DFT results

Compound  Symmetry  Case  Theory  Remark  Result
LaScTe3  P3m1  on the lattice of LaAlTe3  GW (G0W0 from PBE)  -  calculated band-gap energy 1.74 eV
cubic Li-In-Hg compound Li2InHg  Fm-3m  at 2 GPa  PBEsol  -  cell parameter a 6.479 Å; ρ_calc 8.041 g cm⁻³; average nearest-neighbor distance ⟨d_NN⟩ 2.806 Å; Hg-site bond length averaged over the 8 nearest neighbours 2.806 Å
α-Ge3N4  -  -  PBEsol  -  mean atomic volume 12.5 Å3/atom
Hg3B2Ge3C2  P-6m2  -  optB86b-vdW  doubtful  near-Fermi-level density of states (DOS, window half-width ≈ 0.2 eV) 0.315 states/eV per atom
zirconium telluride ZrTe2  -  ultrathin sheet  PBEsol  -  average nearest-neighbor distance ⟨d_NN⟩ 2.877 Å; thickness t measured between outermost atomic centres 3.630 Å; cell parameter a 3.866 Å; Te-site bond length averaged over the 3 nearest neighbours 2.877 Å
hexagonal BaGeO3  P6_3mc  -  MACE-MPA-0 (machine-learned potential)  -  lowest Γ-point phonon frequency excluding acoustic modes (imaginary reported as negative) 60.50 cm-1
trigonal ordered Sn1.5Si3.5C  P3m1  at 8 GPa  PBE  -  mean atomic volume 19.7 Å3/atom
orthorhombic ordered Ta0.5Nb0.5As  Imm2  biaxial ε_∥ = +0.5%, (001) plane  PET-OMat-S (machine-learned potential)  -  mean atomic volume 17.8 Å3/atom